Calculated properties

| formula | symmetry | system | expt. | theory | remark | defect formation energy [eV] |
|---|---|---|---|---|---|---|
| SiC₃ | R3m, no. 160 | neutral C-on-Si antisite (C_Si), -0.75% equibiaxial strain in (0001) ∥ cubic {111}, supercell size: 28 atoms, μ at the Si-rich limit | - | TPSS | doubtful: it includes the strain energy of another functional's geometry | -0.34 |
| Sc₂InAlO₆ | R3, no. 146 | neutral O self-interstitial (Oᵢ), 40-atom supercell, elemental reference states | - | GGA-PBEsol | - | 1.50 |
| CdZn₅O₆ | Pmm2, no. 25 | neutral O vacancy (V_O) (site 1 of 4), 24-atom supercell, elemental reference states | - | SevenNet-l3i5 (machine-learned potential) | - | 3.44 |
| TaW3Se8 | P-6m2 | neutral Se vacancy (site 2 of 4), 36-atom cell, from the pure elements | - | PET-OMAD-S (machine-learned potential) | doubtful: it includes the strain energy of another functional's geometry | 3.33 |
| Pb₃Si₂C₃ | - | neutral C vacancy (V_C) (site 1 of 3) in a sheet, 32-atom supercell, elemental reference states | - | GGA-PBEsol | doubtful: it includes the strain energy of another functional's geometry | -1.97 |
| InGaPSb | R3m, no. 160 | neutral Ga vacancy (V_Ga), 28-atom supercell, elemental reference states | - | PET-OMAD-S (machine-learned potential) | - | 0.29 |
| LiAlSn₂O₆ | R3, no. 146 | neutral Li vacancy (V_Li), 40-atom supercell, elemental reference states | - | GGA-PBEsol | - | 5.52 |
| Zn₂STe | P3m1, no. 156 | neutral Te vacancy (V_Te) (site 3 of 3), 36-atom supercell, elemental reference states | - | WC | doubtful: it includes the strain energy of another functional's geometry | 1.96 |
| LiCoAs | P4/nmm, no. 129 | neutral As-on-Co antisite (As_Co), 24-atom supercell, elemental reference states | - | r²SCAN | - | 1.76 |
| Al3As2Sb | Cm | neutral Sb-on-Al antisite (next to 3 As and 1 Sb), 30-atom cell, from the pure elements | - | BLYP | doubtful: it includes the strain energy of another functional's geometry | 2.93 |
| In₃P₂As | P3m1, no. 156 | neutral As vacancy (V_As), 24-atom supercell, elemental reference states | - | GGA-PBEsol | doubtful | 2.30 |
| InGa₂Al₃N₆ | Cm, no. 8 | neutral Ga vacancy (V_Ga) (site 2 of 2), 36-atom supercell, elemental reference states | - | MACE-MPA-0+D3(BJ) (machine-learned potential) | - | 6.93 |
| In₂Al₃P₂As₃ | Cm, no. 8 | neutral As-on-In antisite (As_In) (next to 3 As and 1 P), 30-atom supercell, elemental reference states | - | GGA-PBEsol | doubtful: it includes the strain energy of another functional's geometry | 1.52 |
| InGaN₂ | P3m1, no. 156 | neutral N vacancy (V_N) (site 3 of 6), 36-atom supercell, elemental reference states | - | GGA-PBE | - | 1.11 |
| SiC | P6₃/mmc, no. 194 | neutral Si-on-C antisite (Si_C), supercell size: 36 atoms, chemical potential limit: Si-rich | - | SCAN | doubtful: it includes the strain energy of another functional's geometry | 6.01 |
| Zr₃TaC₄ | R-3m, no. 166 | neutral Zr vacancy (V_Zr) (site 2 of 2), 32-atom supercell, elemental reference states | - | GGA-PBEsol | - | 9.24 |
| TaMoSe₄ | P-6m2, no. 187 | neutral Se-on-Mo antisite (Se_Mo), 24-atom supercell, elemental reference states | - | LDA | doubtful: it includes the strain energy of another functional's geometry | 4.34 |
| GeSb₂Te₄ | - | neutral Te-on-Sb antisite (Te_Sb) (site 2 of 2) in a sheet, 28-atom supercell, elemental reference states | - | SevenNet-0 (machine-learned potential) | - | 0.42 |
| γ-MoC | P-6m2 | neutral H interstitial, 36-atom cell, from the pure elements | - | PET-OMat-S (machine-learned potential) | - | 0.97 |
| zinc-blende AlP | F-43m | neutral P vacancy, 32-atom cell, P-rich | - | GGA-PBE | - | 4.42 |
| Au | Fm-3m, no. 225 | neutral single vacancy (V_Au), 27-atom supercell, elemental reference states | Au (Fm-3m): vacancy formation energy = 0.98 eV (single vacancy; centre of several quenching determinations) | GGA-PBEsol | doubtful | 0.62 |
| Pb₂TeS | R-3m, no. 166 | neutral O interstitial (Oᵢ), 28-atom supercell, elemental reference states | - | MACE-MPA-0 (machine-learned potential) | - | -0.72 |
| Nb₂S₃Te | P3m1, no. 156 | neutral Te vacancy (V_Te), 24-atom supercell, elemental reference states | - | PBE+D3(BJ) | - | 1.46 |
| α-SnO | - | neutral O vacancy (V_O), (001) biaxial strain ε = -0.75%, 32-atom cell, O-rich limit | - | PBE+D3(BJ) | - | 3.82 |